At the BEEF-vdW level, BaNi3Ga2 [P6/mmm] (remark: without LO-TO splitting) shows a highest Γ-point phonon frequency of 235 cm-1.

At the SevenNet-l3i5 (machine-learned potential) level, AgBiOTe [P4/nmm] (sheared by +0.75% between the [001] and [110] axes) (remark: doubtful: the differences between the cells may be largely numerical noise or rounding; without LO-TO splitting) shows a highest Γ-point phonon frequency of 354 cm-1.

According to AM05, Ba2SrNSb [P4/mmm] has a C44 of 33.71 GPa, a ν (Hill average) of 0.211, a longitudinal sound speed in the polycrystalline material of 3.895 km/s, a transverse wave speed cT in a polycrystalline solid of 2.357 km/s and a Debye temperature from elastic wave velocities of 247.2 K.

At the PBEsol level, Cu2ZrBi2 [P-3m1] shows a C33 of 48.80 GPa, a C44 of 6.58 GPa, a ν (Hill average) of 0.348, a longitudinal sound speed in the polycrystalline material of 2.692 km/s, a transverse wave speed cT in a polycrystalline solid of 1.299 km/s and a Debye temperature from elastic wave velocities of 153.4 K.

According to HSE06, ordered AuAl0.5Ga0.5S2 [I-4] has a conduction-band effective mass of 0.17 m_0.

According to LAK, TiPtPd2 [Cmcm] has a near-Fermi-level density of states (DOS, window half-width ≈ 0.2 eV) of 0.320 states/eV per atom.

At the PBEsol level, TaAlW2 [Fm-3m] shows a lowest q = 0 optical phonon frequency ν_opt (minus sign if imaginary) of 112.7 cm-1.

According to TASK, calcium thioaluminate [I422] has a reciprocal of the direction-averaged inverse hole effective mass of 1.194 m_0.

According to PET-OMat-S (machine-learned potential), Mo8CrW [P-1] has a volume per atom of 15 Å^3/atom.

According to r²SCAN, ordered In0.5Al0.5O [P6_3/mmc] has a formation energy from the elements of -2.4 eV/atom.

According to PBEsol, NaAcPH [P4/nmm] has a reciprocal of the direction-averaged inverse hole effective mass of 0.531 m_0, a modulus of rigidity (Hill average) of 27.30 GPa, an isotropic Young's modulus in the Voigt–Reuss–Hill (VRH) scheme of 69.96 GPa, a C11 of 122.2 GPa and a C12 of 24.51 GPa.

According to r²SCAN+rVV10, 1T-molybdenum(IV) telluride [P-3m1] has a ρ of 7.540 g/cm^3, an average distance from each atom to its closest neighbor of 2.733 angstrom, a unit cell dimension a of 3.521 angstrom, a c of 7.204 angstrom and a shortest Mo nearest-neighbor distance of 2.733 angstrom. When MoTe2 (hexagonal, P63/mmc) is measured, the density is 7.7 g/cm³ (298 K).